Relaxed structures from a DFT study of S at the Σ7 (0001) twist grain boundary in hcp Ru

They can include metastable forms and reference structures, such as a clean host or a free molecule. Learned potentials proposed many of the starting structures, and made any amorphous part.

A periodic cell (251 Ru and 1 S atoms), relaxed in r2SCAN with the first 42 atoms held:
252
Lattice="12.3917 0 0 -6.1959 10.7316 0 0 0 25.8435" pbc="T T T"
Ru 8.261 0 1.094
Ru 2.065 3.577 1.094
Ru -4.131 7.154 1.094
Ru 5.596 0.525 1.155
Ru 2.943 1.006 1.155
Ru 0.365 1.547 1.186
Ru 10.049 2.046 1.155
Ru 7.354 2.487 1.186
Ru 4.674 3.119 1.186
Ru -0.6 4.102 1.155
Ru 9.139 4.584 1.155
Ru 6.561 5.124 1.186
Ru 3.853 5.623 1.155
Ru 1.158 6.065 1.186
Ru -1.523 6.697 1.186
Ru 5.596 7.679 1.155
Ru 2.943 8.161 1.155
Ru 0.365 8.702 1.186
Ru -2.343 9.2 1.155
Ru -5.039 9.642 1.186
Ru 4.674 10.274 1.186
Ru 4.131 0 24.749
Ru 6.796 0.525 24.688
Ru 9.449 1.006 24.688
Ru -0.365 1.547 24.658
Ru 2.343 2.046 24.688
Ru 5.038 2.487 24.658
Ru 7.718 3.119 24.658
Ru -2.065 3.577 24.749
Ru 0.6 4.102 24.688
Ru 3.253 4.584 24.688
Ru 5.831 5.124 24.658
Ru 8.539 5.623 24.688
Ru -1.158 6.065 24.658
Ru 1.522 6.697 24.658
Ru 4.131 7.154 24.749
Ru 6.796 7.679 24.688
Ru -2.943 8.161 24.688
Ru -0.365 8.702 24.658
Ru 2.343 9.2 24.688
Ru 5.038 9.642 24.658
Ru -4.674 10.274 24.658
Ru 4.137 0.001 3.301
Ru 1.492 0.496 3.255
Ru 11.226 1.042 3.255
Ru 8.57 1.53 3.258
Ru 5.887 2.045 3.256
Ru 3.242 2.554 3.257
Ru 0.597 3.078 3.255
Ru -2.06 3.58 3.303
Ru 7.691 4.074 3.257
Ru 5.032 4.618 3.256
Ru 2.374 5.108 3.256
Ru -0.31 5.622 3.266
Ru -2.953 6.129 3.259
Ru 6.796 6.654 3.257
Ru 4.138 7.156 3.298
Ru 1.492 7.651 3.256
Ru -1.165 8.195 3.254
Ru -3.821 8.684 3.258
Ru 5.888 9.2 3.255
Ru 3.242 9.707 3.257
Ru 0.597 10.23 3.258
Ru 8.273 0.002 5.366
Ru 5.619 0.511 5.384
Ru 2.967 1.026 5.383
Ru 0.317 1.536 5.39
Ru 10.042 2.049 5.383
Ru 7.387 2.554 5.395
Ru 4.731 3.075 5.393
Ru 2.079 3.581 5.372
Ru -0.576 4.089 5.387
Ru 9.163 4.604 5.396
Ru 6.514 5.114 5.394
Ru 3.851 5.625 5.38
Ru 1.19 6.129 5.394
Ru -1.463 6.654 5.4
Ru -4.116 7.156 5.368
Ru 5.621 7.667 5.378
Ru 2.967 8.18 5.381
Ru 0.314 8.689 5.403
Ru -2.346 9.203 5.384
Ru -5.003 9.707 5.393
Ru 4.732 10.23 5.389
Ru 1.497 0.512 7.531
Ru 11.234 1.031 7.526
Ru 8.575 1.534 7.54
Ru 5.915 2.048 7.53
Ru 3.263 2.564 7.543
Ru 0.612 3.069 7.534
Ru 7.698 4.09 7.54
Ru 5.044 4.61 7.531
Ru 2.385 5.112 7.535
Ru -0.279 5.628 7.548
Ru -2.928 6.14 7.543
Ru 6.809 6.651 7.543
Ru 1.498 7.668 7.525
Ru -1.158 8.184 7.539
Ru -3.815 8.689 7.546
Ru 5.915 9.206 7.529
Ru 3.264 9.716 7.537
Ru 0.61 10.222 7.548
Ru -2.047 3.582 7.559
Ru 4.155 7.163 7.552
Ru -2.048 10.729 7.563
Ru 8.284 0.002 9.62
Ru 2.086 3.587 9.63
Ru 1.221 6.126 9.641
Ru -4.105 7.155 9.629
Ru 5.625 0.507 9.661
Ru 2.984 1.036 9.659
Ru 0.337 1.547 9.66
Ru 10.043 2.053 9.664
Ru 7.39 2.541 9.669
Ru 4.737 3.089 9.661
Ru -0.547 4.082 9.685
Ru 9.179 4.614 9.675
Ru 6.533 5.116 9.675
Ru 3.862 5.635 9.65
Ru -1.436 6.672 9.714
Ru 5.632 7.666 9.66
Ru 2.986 8.188 9.654
Ru 0.341 8.681 9.688
Ru -2.345 9.203 9.679
Ru -4.999 9.701 9.671
Ru 4.731 10.242 9.665
S -0.755 5.41 11.645
Ru 1.532 0.504 11.721
Ru 11.26 1.09 11.729
Ru 5.864 2.041 11.728
Ru 7.734 4.028 11.749
Ru 5.036 4.675 11.732
Ru 5.86 9.197 11.735
Ru 8.557 1.524 11.764
Ru 3.29 2.591 11.764
Ru 0.674 2.998 11.821
Ru 2.409 5.106 11.771
Ru -2.955 6.175 11.821
Ru 6.799 6.643 11.771
Ru 4.161 7.167 11.822
Ru 1.572 7.615 11.755
Ru -1.134 8.346 11.803
Ru -3.84 8.691 11.77
Ru 3.262 9.709 11.762
Ru 0.622 10.224 11.764
Ru -2.04 10.717 11.826
Ru 10.287 3.521 11.857
Ru 0.326 5.604 13.678
Ru 2.076 3.561 14.019
Ru 8.237 7.146 14.028
Ru 2.039 10.707 14.015
Ru 10.838 0.451 14.101
Ru 1.132 1.069 14.122
Ru 3.814 1.527 14.078
Ru 6.529 2.02 14.113
Ru 9.114 2.57 14.087
Ru -0.641 3.027 14.075
Ru 4.648 4.026 14.11
Ru 7.323 4.662 14.109
Ru -2.384 5.096 14.147
Ru 2.928 6.146 14.071
Ru 5.565 6.614 14.076
Ru -1.574 7.598 14.111
Ru 1.119 8.242 14.1
Ru 3.83 8.679 14.081
Ru 6.528 9.176 14.119
Ru -3.288 9.728 14.083
Ru -0.624 10.197 14.075
Ru 0.564 4.102 16.139
Ru 1.431 6.632 16.12
Ru 6.765 0.494 16.181
Ru 9.407 1.014 16.182
Ru -0.342 1.532 16.173
Ru 2.342 2.048 16.173
Ru 5.001 2.529 16.175
Ru 7.653 3.075 16.181
Ru 10.311 3.566 16.232
Ru 3.206 4.604 16.172
Ru 5.858 5.104 16.182
Ru 8.532 5.623 16.184
Ru -1.179 6.108 16.175
Ru 4.103 7.146 16.215
Ru 6.754 7.648 16.187
Ru -2.987 8.179 16.18
Ru -0.342 8.674 16.178
Ru 2.339 9.192 16.169
Ru 5 9.691 16.178
Ru -4.734 10.227 16.187
Ru -2.09 10.725 16.219
Ru 10.894 0.503 18.313
Ru 1.156 1.023 18.312
Ru 3.813 1.526 18.301
Ru 6.476 2.038 18.315
Ru 9.127 2.548 18.303
Ru -0.601 3.066 18.303
Ru 2.036 3.575 18.275
Ru 4.694 4.078 18.308
Ru 7.351 4.598 18.316
Ru -2.38 5.108 18.305
Ru 0.283 5.616 18.295
Ru 2.921 6.132 18.295
Ru 5.58 6.639 18.304
Ru 8.238 7.151 18.287
Ru -1.499 7.649 18.315
Ru 1.158 8.168 18.309
Ru 3.812 8.681 18.299
Ru 6.474 9.193 18.318
Ru -3.263 9.704 18.306
Ru -0.612 10.217 18.301
Ru 2.045 10.722 18.284
Ru 3.228 4.597 20.449
Ru 1.465 6.646 20.446
Ru -0.313 8.684 20.441
Ru 6.774 0.506 20.461
Ru 9.425 1.019 20.462
Ru -0.315 1.531 20.451
Ru 2.349 2.045 20.459
Ru 5.005 2.547 20.45
Ru 7.662 3.069 20.454
Ru 10.314 3.573 20.47
Ru 0.579 4.084 20.462
Ru 5.88 5.108 20.451
Ru 8.544 5.619 20.461
Ru -1.188 6.123 20.451
Ru 4.115 7.151 20.477
Ru 6.774 7.66 20.463
Ru -2.965 8.174 20.463
Ru 2.348 9.196 20.46
Ru 5.005 9.701 20.453
Ru -4.73 10.224 20.453
Ru -2.078 10.728 20.478
Ru 2.058 3.576 22.543
Ru 8.253 7.152 22.546
Ru 2.057 10.728 22.545
Ru 10.9 0.493 22.588
Ru 1.164 1.038 22.588
Ru 3.82 1.525 22.587
Ru 6.503 2.041 22.589
Ru 9.149 2.55 22.586
Ru -0.598 3.074 22.588
Ru 4.701 4.07 22.587
Ru 7.36 4.614 22.589
Ru -2.375 5.103 22.589
Ru 0.307 5.619 22.581
Ru 2.951 6.125 22.587
Ru 5.596 6.651 22.587
Ru -1.492 7.647 22.588
Ru 1.164 8.191 22.59
Ru 3.82 8.679 22.586
Ru 6.503 9.196 22.589
Ru -3.244 9.703 22.587
Ru -0.599 10.227 22.585

A periodic cell (252 Ru and 1 S atoms), relaxed in r2SCAN with the first 42 atoms held:
253
Lattice="12.3917 0 0 -6.1959 10.7316 0 0 0 25.8435" pbc="T T T"
Ru 8.261 0 1.094
Ru 2.065 3.577 1.094
Ru -4.131 7.154 1.094
Ru 5.596 0.525 1.155
Ru 2.943 1.006 1.155
Ru 0.365 1.547 1.186
Ru 10.049 2.046 1.155
Ru 7.354 2.487 1.186
Ru 4.674 3.119 1.186
Ru -0.6 4.102 1.155
Ru 9.139 4.584 1.155
Ru 6.561 5.124 1.186
Ru 3.853 5.623 1.155
Ru 1.158 6.065 1.186
Ru -1.523 6.697 1.186
Ru 5.596 7.679 1.155
Ru 2.943 8.161 1.155
Ru 0.365 8.702 1.186
Ru -2.343 9.2 1.155
Ru -5.039 9.642 1.186
Ru 4.674 10.274 1.186
Ru 4.131 0 24.749
Ru 6.796 0.525 24.688
Ru 9.449 1.006 24.688
Ru -0.365 1.547 24.658
Ru 2.343 2.046 24.688
Ru 5.038 2.487 24.658
Ru 7.718 3.119 24.658
Ru -2.065 3.577 24.749
Ru 0.6 4.102 24.688
Ru 3.253 4.584 24.688
Ru 5.831 5.124 24.658
Ru 8.539 5.623 24.688
Ru -1.158 6.065 24.658
Ru 1.522 6.697 24.658
Ru 4.131 7.154 24.749
Ru 6.796 7.679 24.688
Ru -2.943 8.161 24.688
Ru -0.365 8.702 24.658
Ru 2.343 9.2 24.688
Ru 5.038 9.642 24.658
Ru -4.674 10.274 24.658
Ru 11.227 1.054 3.248
Ru 8.571 1.542 3.249
Ru 5.889 2.058 3.248
Ru 3.243 2.567 3.249
Ru 0.599 3.091 3.248
Ru 7.689 4.085 3.249
Ru 5.032 4.632 3.249
Ru 2.376 5.122 3.249
Ru -0.307 5.635 3.248
Ru 6.795 6.667 3.249
Ru 1.494 7.663 3.25
Ru -1.162 8.208 3.249
Ru -3.821 8.697 3.25
Ru 0.601 10.245 3.25
Ru 4.14 0.016 3.29
Ru 1.493 0.508 3.251
Ru -2.058 3.593 3.29
Ru -2.953 6.144 3.251
Ru 4.138 7.17 3.293
Ru 5.889 9.212 3.25
Ru 3.242 9.721 3.252
Ru 2.081 3.609 5.349
Ru 8.278 0.028 5.356
Ru 5.627 0.54 5.368
Ru 2.971 1.056 5.368
Ru 0.318 1.569 5.377
Ru 10.042 2.077 5.37
Ru 7.39 2.578 5.383
Ru 4.737 3.105 5.376
Ru -0.578 4.119 5.369
Ru 9.165 4.627 5.37
Ru 6.514 5.138 5.38
Ru 3.85 5.653 5.373
Ru 1.193 6.156 5.383
Ru -1.461 6.679 5.376
Ru -4.111 7.181 5.356
Ru 5.618 7.692 5.372
Ru 2.969 8.205 5.37
Ru 0.321 8.716 5.38
Ru -2.342 9.226 5.37
Ru -5.003 9.732 5.372
Ru 4.732 10.252 5.378
Ru 4.168 0.042 7.507
Ru 1.504 0.563 7.5
Ru 11.224 1.069 7.489
Ru 8.577 1.575 7.529
Ru 5.922 2.094 7.514
Ru 3.274 2.616 7.515
Ru 0.612 3.133 7.517
Ru -2.046 3.623 7.544
Ru 7.699 4.129 7.518
Ru 5.044 4.655 7.518
Ru 2.384 5.158 7.529
Ru -0.276 5.673 7.517
Ru -2.925 6.175 7.526
Ru 6.808 6.688 7.51
Ru 1.506 7.706 7.521
Ru -1.144 8.227 7.517
Ru -3.804 8.729 7.511
Ru 5.919 9.243 7.511
Ru 3.269 9.754 7.53
Ru 0.62 10.269 7.532
Ru 4.153 7.2 7.551
Ru 8.297 0.052 9.619
Ru 5.637 0.567 9.648
Ru 3.046 1.11 9.582
Ru 0.29 1.635 9.577
Ru 4.749 3.153 9.645
Ru 2.097 3.633 9.605
Ru 9.188 4.66 9.647
Ru -1.454 6.725 9.642
Ru -4.101 7.192 9.59
Ru 5.636 7.703 9.644
Ru -2.304 9.27 9.625
Ru -4.977 9.765 9.603
Ru 4.736 10.3 9.643
Ru 10.047 2.102 9.654
Ru 7.4 2.6 9.66
Ru -0.574 4.162 9.652
Ru 6.544 5.171 9.654
Ru 3.859 5.679 9.666
Ru 1.204 6.178 9.666
Ru 2.999 8.242 9.652
Ru 0.358 8.746 9.661
Ru 1.562 0.823 11.54
Ru 11.261 1.172 11.724
Ru 5.88 2.111 11.722
Ru 7.754 4.113 11.727
Ru 5.091 4.751 11.746
Ru -0.323 5.705 11.725
Ru 1.57 7.682 11.732
Ru -1.094 8.324 11.745
Ru -3.682 8.647 11.651
Ru 5.829 9.22 11.668
Ru 4.215 0.062 11.795
Ru 8.57 1.588 11.753
Ru 3.325 2.663 11.777
Ru 0.581 3.158 11.754
Ru -2.021 3.613 11.829
Ru 2.368 5.163 11.752
Ru -2.909 6.203 11.769
Ru 6.82 6.673 11.756
Ru 4.17 7.193 11.826
Ru 3.295 9.802 11.779
Ru 0.612 10.284 11.759
S -4.871 9.968 12.922
Ru 2.054 3.523 14.017
Ru 8.251 7.049 14.048
Ru 2.059 10.675 14.014
Ru 10.814 0.39 14.121
Ru 3.83 1.486 14.089
Ru 6.514 1.958 14.117
Ru 9.109 2.513 14.092
Ru -0.645 2.975 14.065
Ru 4.63 3.945 14.098
Ru 7.311 4.581 14.123
Ru -2.401 5.059 14.085
Ru 0.33 5.529 14.112
Ru 2.912 6.096 14.093
Ru 5.553 6.519 14.068
Ru -1.558 7.515 14.1
Ru 1.096 8.156 14.12
Ru 3.754 8.647 14.091
Ru -0.63 10.147 14.075
Ru 1.128 1.073 14.178
Ru -3.132 9.594 14.193
Ru 6.268 8.966 14.304
Ru 6.756 0.443 16.197
Ru 9.4 0.978 16.19
Ru -0.354 1.479 16.201
Ru 2.346 1.999 16.201
Ru 4.992 2.478 16.19
Ru 7.646 3.021 16.183
Ru 10.301 3.52 16.224
Ru 0.56 4.012 16.192
Ru 3.209 4.549 16.178
Ru 5.842 5.041 16.199
Ru 8.526 5.565 16.196
Ru -1.197 6.048 16.183
Ru 1.45 6.598 16.178
Ru 4.1 7.098 16.238
Ru -2.983 8.091 16.218
Ru -0.353 8.627 16.202
Ru 2.307 9.147 16.192
Ru -4.747 10.158 16.241
Ru 6.759 7.538 16.262
Ru 4.928 9.661 16.267
Ru -2.082 10.685 16.253
Ru 1.152 0.981 18.333
Ru 3.809 1.489 18.334
Ru 6.471 1.998 18.326
Ru 9.122 2.513 18.315
Ru -0.616 3.022 18.315
Ru 2.039 3.533 18.294
Ru 4.688 4.034 18.326
Ru 7.345 4.554 18.33
Ru -2.385 5.058 18.312
Ru 0.277 5.573 18.323
Ru 2.923 6.085 18.315
Ru 5.569 6.586 18.33
Ru 8.245 7.1 18.337
Ru -1.5 7.606 18.327
Ru 1.146 8.132 18.327
Ru 3.79 8.633 18.327
Ru 6.463 9.146 18.344
Ru -3.264 9.659 18.333
Ru -0.612 10.175 18.318
Ru 2.037 10.69 18.3
Ru 10.883 0.475 18.355
Ru 6.772 0.481 20.473
Ru 9.419 0.996 20.474
Ru -0.316 1.507 20.465
Ru 2.344 2.02 20.471
Ru 5.004 2.522 20.464
Ru 7.659 3.042 20.46
Ru 10.311 3.549 20.488
Ru 0.575 4.058 20.473
Ru 3.227 4.571 20.471
Ru 5.876 5.076 20.467
Ru 8.543 5.588 20.476
Ru -1.192 6.096 20.464
Ru 1.462 6.619 20.46
Ru 4.111 7.124 20.495
Ru 6.767 7.63 20.476
Ru -2.964 8.147 20.474
Ru -0.318 8.657 20.468
Ru 2.341 9.172 20.475
Ru 4.997 9.672 20.467
Ru -4.733 10.198 20.472
Ru -2.078 10.701 20.488
Ru 10.897 0.481 22.596
Ru 1.163 1.024 22.594
Ru 3.82 1.512 22.595
Ru 6.502 2.029 22.594
Ru 9.146 2.537 22.595
Ru -0.601 3.062 22.592
Ru 2.056 3.561 22.552
Ru 4.7 4.056 22.595
Ru 7.358 4.601 22.597
Ru -2.376 5.088 22.594
Ru 0.307 5.606 22.594
Ru 2.949 6.111 22.595
Ru 5.595 6.638 22.595
Ru 8.253 7.137 22.555
Ru -1.493 7.633 22.595
Ru 1.162 8.179 22.596
Ru 3.818 8.665 22.596
Ru 6.502 9.183 22.593
Ru -3.246 9.691 22.595
Ru -0.601 10.216 22.593
Ru 2.056 10.716 22.555

A periodic cell (251 Ru and 1 S atoms), relaxed in r2SCAN with the first 42 atoms held:
252
Lattice="12.3917 0 0 -6.1959 10.7316 0 0 0 25.8435" pbc="T T T"
Ru 8.261 0 1.094
Ru 2.065 3.577 1.094
Ru -4.131 7.154 1.094
Ru 5.596 0.525 1.155
Ru 2.943 1.006 1.155
Ru 0.365 1.547 1.186
Ru 10.049 2.046 1.155
Ru 7.354 2.487 1.186
Ru 4.674 3.119 1.186
Ru -0.6 4.102 1.155
Ru 9.139 4.584 1.155
Ru 6.561 5.124 1.186
Ru 3.853 5.623 1.155
Ru 1.158 6.065 1.186
Ru -1.523 6.697 1.186
Ru 5.596 7.679 1.155
Ru 2.943 8.161 1.155
Ru 0.365 8.702 1.186
Ru -2.343 9.2 1.155
Ru -5.039 9.642 1.186
Ru 4.674 10.274 1.186
Ru 4.131 0 24.749
Ru 6.796 0.525 24.688
Ru 9.449 1.006 24.688
Ru -0.365 1.547 24.658
Ru 2.343 2.046 24.688
Ru 5.038 2.487 24.658
Ru 7.718 3.119 24.658
Ru -2.065 3.577 24.749
Ru 0.6 4.102 24.688
Ru 3.253 4.584 24.688
Ru 5.831 5.124 24.658
Ru 8.539 5.623 24.688
Ru -1.158 6.065 24.658
Ru 1.522 6.697 24.658
Ru 4.131 7.154 24.749
Ru 6.796 7.679 24.688
Ru -2.943 8.161 24.688
Ru -0.365 8.702 24.658
Ru 2.343 9.2 24.688
Ru 5.038 9.642 24.658
Ru -4.674 10.274 24.658
Ru 4.116 0.003 3.301
Ru 1.474 0.495 3.255
Ru 11.209 1.04 3.255
Ru 8.554 1.528 3.259
Ru 5.869 2.045 3.256
Ru 3.224 2.551 3.255
Ru 0.578 3.077 3.265
Ru 10.314 3.578 3.297
Ru 7.67 4.072 3.255
Ru 5.013 4.617 3.255
Ru 2.355 5.104 3.257
Ru -0.326 5.622 3.254
Ru -2.972 6.131 3.255
Ru 6.774 6.653 3.255
Ru 4.117 7.154 3.299
Ru 1.473 7.648 3.255
Ru -1.183 8.196 3.256
Ru -3.841 8.682 3.259
Ru 5.869 9.198 3.254
Ru 3.224 9.707 3.258
Ru 0.578 10.231 3.257
Ru 8.238 0.001 5.366
Ru 5.581 0.51 5.384
Ru 2.929 1.022 5.395
Ru 0.281 1.535 5.39
Ru 10.009 2.046 5.387
Ru 7.35 2.549 5.392
Ru 4.694 3.071 5.392
Ru 2.042 3.577 5.369
Ru -0.615 4.088 5.383
Ru 9.124 4.599 5.38
Ru 6.473 5.11 5.391
Ru 3.81 5.624 5.381
Ru 1.152 6.127 5.399
Ru -1.5 6.651 5.388
Ru 8.238 7.154 5.362
Ru 5.581 7.663 5.379
Ru 2.93 8.178 5.383
Ru 0.281 8.689 5.395
Ru -2.384 9.204 5.382
Ru -5.041 9.705 5.391
Ru 4.693 10.226 5.393
Ru 1.437 0.511 7.539
Ru 11.18 1.032 7.526
Ru 8.522 1.533 7.544
Ru 5.855 2.047 7.533
Ru 3.206 2.555 7.541
Ru 10.285 3.577 7.549
Ru 7.633 4.084 7.527
Ru 4.976 4.607 7.533
Ru 2.322 5.11 7.54
Ru -0.343 5.626 7.527
Ru -2.99 6.137 7.535
Ru 6.75 6.646 7.536
Ru 1.441 7.659 7.534
Ru -1.215 8.185 7.527
Ru -3.872 8.688 7.537
Ru 5.857 9.197 7.527
Ru 3.203 9.709 7.543
Ru 0.554 10.224 7.542
Ru 4.093 0.004 7.564
Ru 0.548 3.064 7.554
Ru 4.092 7.154 7.557
Ru 8.218 0.006 9.623
Ru 2.019 3.571 9.626
Ru 8.217 7.159 9.618
Ru 5.564 0.506 9.671
Ru 2.902 1.025 9.691
Ru 0.272 1.53 9.674
Ru 9.978 2.049 9.664
Ru 7.317 2.538 9.664
Ru 4.657 3.084 9.671
Ru -0.653 4.087 9.672
Ru 9.098 4.604 9.652
Ru 6.454 5.114 9.663
Ru 3.771 5.632 9.662
Ru 1.118 6.114 9.663
Ru -1.533 6.67 9.664
Ru 5.558 7.654 9.663
Ru 2.917 8.182 9.672
Ru 0.268 8.692 9.669
Ru -2.418 9.209 9.658
Ru -5.073 9.689 9.655
Ru 4.672 10.236 9.653
Ru 11.168 1.069 11.743
Ru 5.74 2.038 11.749
S 0.524 3.509 11.693
Ru 7.655 4.053 11.724
Ru 4.973 4.673 11.735
Ru -2.999 6.136 11.746
Ru 1.459 7.626 11.731
Ru -1.212 8.253 11.729
Ru 5.779 9.184 11.733
Ru 4.103 0.002 11.832
Ru 1.496 0.399 11.777
Ru 8.483 1.531 11.781
Ru 3.241 2.536 11.796
Ru 10.162 3.591 11.829
Ru 2.279 5.106 11.811
Ru -0.449 5.665 11.781
Ru 6.746 6.632 11.758
Ru 4.087 7.165 11.828
Ru -3.922 8.694 11.77
Ru 3.236 9.755 11.752
Ru 0.565 10.204 11.764
Ru -0.48 3.045 13.853
Ru 8.308 0.004 14.018
Ru -4.082 7.151 14.011
Ru 10.936 0.467 14.124
Ru 1.232 1.065 14.109
Ru 3.913 1.521 14.086
Ru 6.636 2.028 14.095
Ru 9.187 2.551 14.079
Ru 2.15 3.61 14.08
Ru 4.745 4.036 14.11
Ru 7.411 4.663 14.113
Ru -2.298 5.118 14.068
Ru 0.437 5.625 14.138
Ru 3.003 6.137 14.099
Ru 5.639 6.629 14.085
Ru -1.454 7.608 14.112
Ru 1.217 8.236 14.114
Ru 3.911 8.699 14.063
Ru 6.609 9.18 14.102
Ru -3.199 9.704 14.077
Ru -0.556 10.201 14.087
Ru 6.832 0.501 16.174
Ru 9.483 1.02 16.18
Ru -0.262 1.549 16.153
Ru 2.416 2.04 16.192
Ru 5.08 2.535 16.183
Ru 7.733 3.08 16.171
Ru -1.992 3.567 16.179
Ru 0.631 4.066 16.167
Ru 3.29 4.593 16.176
Ru 5.931 5.111 16.179
Ru 8.616 5.625 16.179
Ru -1.125 6.107 16.188
Ru 1.539 6.664 16.186
Ru 4.18 7.162 16.224
Ru 6.835 7.651 16.175
Ru -2.912 8.172 16.175
Ru -0.264 8.686 16.179
Ru 2.42 9.204 16.183
Ru 5.073 9.688 16.183
Ru -4.663 10.233 16.172
Ru -2.018 10.726 16.225
Ru 10.957 0.507 18.311
Ru 1.209 1.024 18.314
Ru 3.873 1.53 18.306
Ru 6.537 2.041 18.313
Ru 9.191 2.558 18.293
Ru -0.554 3.065 18.294
Ru 2.096 3.578 18.289
Ru 4.755 4.08 18.317
Ru 7.411 4.601 18.311
Ru -2.325 5.098 18.298
Ru 0.341 5.614 18.311
Ru 2.993 6.13 18.304
Ru 5.641 6.643 18.306
Ru -4.093 7.15 18.286
Ru -1.442 7.657 18.313
Ru 1.214 8.182 18.318
Ru 3.871 8.685 18.307
Ru 6.536 9.194 18.312
Ru -3.208 9.705 18.301
Ru -0.554 10.22 18.307
Ru 2.1 10.73 18.285
Ru -0.279 1.532 20.45
Ru 7.701 3.069 20.45
Ru -1.154 6.124 20.445
Ru 6.811 0.509 20.462
Ru 9.463 1.023 20.455
Ru 2.386 2.044 20.457
Ru 5.044 2.549 20.455
Ru -2.042 3.576 20.477
Ru 0.613 4.085 20.462
Ru 3.266 4.598 20.463
Ru 5.918 5.109 20.451
Ru 8.582 5.621 20.461
Ru 1.502 6.647 20.455
Ru 4.154 7.153 20.48
Ru 6.811 7.662 20.462
Ru -2.93 8.175 20.462
Ru -0.279 8.686 20.452
Ru 2.386 9.2 20.464
Ru 5.044 9.703 20.452
Ru -4.694 10.224 20.452
Ru -2.042 10.73 20.479
Ru 8.274 0 22.544
Ru 2.076 3.575 22.547
Ru -4.118 7.152 22.546
Ru 10.916 0.494 22.589
Ru 1.181 1.038 22.589
Ru 3.837 1.526 22.586
Ru 6.522 2.042 22.589
Ru 9.167 2.55 22.587
Ru -0.58 3.074 22.584
Ru 4.721 4.071 22.589
Ru 7.378 4.615 22.588
Ru -2.358 5.102 22.587
Ru 0.324 5.619 22.588
Ru 2.971 6.128 22.588
Ru 5.617 6.652 22.588
Ru -1.475 7.646 22.589
Ru 1.181 8.193 22.589
Ru 3.838 8.68 22.587
Ru 6.521 9.196 22.588
Ru -3.226 9.705 22.588
Ru -0.58 10.229 22.588
